When the (110) surface plane of Y₅PtAu₄ [P4/mmm] (10.0 Å film) is calculated with optB88-vdW (remark: doubtful: it includes the strain energy of another functional's geometry), the γ_surf is 1.18 J m-2.
We ran HSE on the (110) surface plane of Nb₅Pd₄As₄ [I4/m] (22.2 Å film) and found that its calculated Eg is 0.00 eV.
When a zinc atom occupying a gallium lattice site in ordered In₀.₇₅Ga₀.₂₅Se [P3m1] (1 in 4) is calculated with r²SCAN+D3(BJ) (remark: doubtful: the moment doesn't fit the electron count, so bands are partly filled on this k-mesh), the calculated widest gap in the density of states around EF is 0.532 eV and the calculated ε(lowest unoccupied) − ε(highest occupied) is 0.000 eV.
When the (110) surface plane of FeCo₂Ga [Fm3̄m] (6.0 Å film) is calculated with HSE (remark: doubtful: it includes the strain energy of another functional's geometry), the γ_surf is 1.83 J m-2.
We ran r²SCAN on Sr₂YScAu₄Zn₄ [C2/m] and found that its compression modulus is 67 GPa.
We ran GGA-PBEsol on a neutral niobium monovacancy (site 2 of 5) in Nb₁₄MoRh [P4/mmm] (32-atom cell) and found that its density of electronic states g(E) within roughly 0.4 eV on either side of the Fermi level is 0.969 states/eV per atom.
We ran DFT-LDA on the (112̄0) surface plane of Ti₄SnN₂O [P6̄m2] (6.1 Å film) and found that its density of electronic states g(E) within roughly 0.2 eV on either side of the Fermi level is 0.722 states/eV per atom.
When a neutral sulfur monovacancy (site 4 of 8) in HfSnS₄ [P3m1] (48-atom cell, from the pure elements) is calculated with r²SCAN+D3(BJ), the formation energy is 2.12 eV.
When a sheet of RaGa2Br6 [R3] (1 layer) is calculated with r²SCAN+D3(BJ)+SOC, the calculated Eg is 3.86 eV.
We ran r²SCAN+D3(BJ)-ATM on the (100) surface plane of Rb₄IrO₄ [I4/m] (4.1 Å film) (remark: not the ground state) and found that its highest spin moment of any atom is 1.321 μB.
We ran r²SCAN+rVV10 on the (101̄1) surface plane of YFe₆Si₆ [P6/mmm] (11.1 Å film) and found that its total magnetic moment per atom is 0.99 μ_B/atom.
We ran HSE on Pb2Cd2SnSe5 [R-3m] and found that its calculated minimum direct band gap is 0.936 eV.
When the (010) surface plane of ordered In₀.₅Al₀.₅P₀.₅Sb₀.₅ [Cc] (4.2 Å film) is calculated with evGW0@r²SCAN, the calculated minimum direct band gap is 3.452 eV.
When Sn₄S₇O [R3m] is calculated with r²SCAN, the me* is 0.45 m0.
We ran r²SCAN on Zn substituting for Si (site 1 of 2) in CaLaAgSi3 [Fmmm] (1 in 12) and found that its lattice parameter a is 8.393 Å, its unit-cell edge length b is 8.728 Å, its unit-cell edge length c is 14.57 Å, its average distance from the impurity site to the 3 nearest atoms is 2.418 Å and its atomic volume change ΔΩ/Ω0 is 0.695 %.
We ran GGA-PBEsol on ordered Sn₁.₅Ge₂.₅C [Imm2] and found that its density of electronic states g(E) within roughly 0.4 eV on either side of the Fermi level is 0.220 states/eV per atom.